- Zr$_2$FePt$_3$Si$_4$ in P$\bar{4}$m2, tetragonal: r²SCAN + spin-orbit coupling magneto-crystalline anisotropy energy density K$_{MCA}$ 0.17 MJ/m³
- Ti$_4$MoMn$_5$ in P4/mmm, tetragonal: r²SCAN + spin-orbit coupling magneto-crystalline anisotropy energy density K$_{MCA}$ -0.046 MJ/m³, MCA energy -0.013 meV per magnetic atom